Calculated properties

TaWS3Te (P3m1) by r²SCAN+D3(BJ) -> lowest q = 0 optical phonon frequency ν_opt (minus sign if imaginary) 23.51 cm⁻¹
Mo6B3C (Amm2) by r²SCAN+SOC -> V/N 11.2 Å³ per atom
Ca2LaNbO6 (R-3) by MACE-MPA-0+D3(BJ) (machine-learned potential) -> formation enthalpy -3.22 eV per atom
Li7O2I3 (I4/mmm), on the lattice of Li7O2Br3 by DFT-PBEsol -> lowest q = 0 optical phonon frequency ν_opt (minus sign if imaginary) 76.34 cm⁻¹